Simulation summary

When Pt2NiAgAl6 [P3m1, No. 156] is calculated with PBEsol+DMFT, the largest lasting moment of a d shell in the paramagnet is 0.007 μB, the largest instantaneous moment of a d shell is 0.941 μB and the mass enhancement of the quasiparticles is 1.028. When Tl2VSCl5 [I4mm, No. 107] is calculated with PBEsol+DMFT, the largest lasting moment of a d shell in the paramagnet is 0.000 μB and the largest instantaneous moment of a d shell is 1.624 μB. When V4ZnC2As [P-6m2, No. 187] (+0.75% uniaxial strain parallel to [11-20]) is calculated with PBEsol+DMFT, the largest lasting moment of a d shell in the paramagnet is 0.140 μB, the largest instantaneous moment of a d shell is 1.815 μB and the mass enhancement of the quasiparticles is 1.220. When CrPt [P4/mmm] is calculated with PBEsol+DMFT, the largest lasting moment of a d shell in the paramagnet is 1.957 μB, the largest instantaneous moment of a d shell is 2.777 μB and the mass enhancement of the quasiparticles is 3.713. When Sc3Mn2IrSnGe2 [Amm2, No. 38] is calculated with PBEsol+DMFT, the largest lasting moment of a d shell in the paramagnet is 2.929 μB and the largest instantaneous moment of a d shell is 3.219 μB. When Sc2Mn4SiGeC2 [Amm2, No. 38] (+6.75% shear deformation between [100] and [001]) is calculated with PBEsol+DMFT, the largest lasting moment of a d shell in the paramagnet is 1.173 μB, the largest instantaneous moment of a d shell is 2.230 μB and the mass enhancement of the quasiparticles is 2.346. When NbZnNO [P4/nmm, No. 129] is calculated with PBEsol+DMFT, the largest lasting moment of a d shell in the paramagnet is 0.053 μB, the largest instantaneous moment of a d shell is 1.482 μB and the mass enhancement of the quasiparticles is 1.073. When VO [P63mc, No. 186] is calculated with PBEsol+DMFT, the largest lasting moment of a d shell in the paramagnet is 0.605 μB, the largest instantaneous moment of a d shell is 1.868 μB and the mass enhancement of the quasiparticles is 1.676. We ran PBEsol+DMFT on gamma-Nb4N3 [I4/mmm, No. 139] and found that its largest lasting moment of a d shell in the paramagnet is 0.088 μB, its largest instantaneous moment of a d shell is 1.630 μB and its mass enhancement of the quasiparticles is 1.100. We ran PBEsol+DMFT on MnRh3O8 [R-3m, No. 166] and found that its largest lasting moment of a d shell in the paramagnet is 2.966 μB and its largest instantaneous moment of a d shell is 3.180 μB. When Nb8Re [I4/mmm, No. 139] is calculated with PBEsol+DMFT, the largest lasting moment of a d shell in the paramagnet is 0.109 μB, the largest instantaneous moment of a d shell is 1.736 μB and the mass enhancement of the quasiparticles is 1.105. When Ca2CrRh3 [R-3m, No. 166] is calculated with PBEsol+DMFT, the largest lasting moment of a d shell in the paramagnet is 3.537 μB and the largest instantaneous moment of a d shell is 3.772 μB. When Mn2Ge4SeTe5 [C2/m, No. 12] is calculated with PBEsol+DMFT (remark: not the ground state), the largest lasting moment of a d shell in the paramagnet is 4.206 μB and the largest instantaneous moment of a d shell is 4.266 μB. We ran PBEsol+DMFT on Cu4As6N12O [I-43m, No. 217] (under 9 GPa) and found that its largest lasting moment of a d shell in the paramagnet is 0.901 μB and its largest instantaneous moment of a d shell is 0.965 μB. When G-phase MnAl12 is calculated with PBEsol+DMFT, the largest lasting moment of a d shell in the paramagnet is 0.210 μB, the largest instantaneous moment of a d shell is 1.947 μB and the mass enhancement of the quasiparticles is 1.087. We ran PBEsol+DMFT on NbAs [I41md, No. 109] (-2.25% uniaxial strain parallel to [110]) and found that its largest lasting moment of a d shell in the paramagnet is 0.000 μB, its largest instantaneous moment of a d shell is 1.729 μB and its mass enhancement of the quasiparticles is 1.096.